When the silicon recoil atom in Si (space group #227) (single 17.2 eV recoil event, 4 Si nearest neighbours, 144-atom supercell at 0 K, initial velocity ~3° from [210] and 38° from the vector to one of those neighbours, aimed to miss the Si atom 3.6 Å ahead by 1.4 Å) is calculated with r2SCAN molecular dynamics, the potential energy relative to the perfect crystal at 37.73 fs is 11.49 eV, the potential energy relative to the perfect crystal at 56.33 fs is 11.98 eV and the potential energy relative to the perfect crystal at 85.44 fs is 14.77 eV.

When an unsupported 3-cation-layer (111) slab cleaved from ferroelectric o-ZrO$_{2}$ (Pca21) (c as polar axis, positive polar surface functionalized with OH⁻ and negative one with H⁺, areal density 1 per 46 Å² each) is calculated with r2SCAN+rVV10 (remark: not checked against measurements), the specific surface energy (mean of both faces, relative to the crystal and free H2O at 0 K) is 1.2 J/m², the energy with respect to the bulk monoclinic (P21/c) phase and isolated H$_{2}$O at 0 K is 590.5 meV per cation, the parent-crystal ΔE vs. bulk monoclinic (P21/c) is 34.8 meV per cation and the reaction energy relative to the bare film per pair of charges added to the surfaces, with uptake of H$_{2}$O (negative if favorable) is -2.021 eV.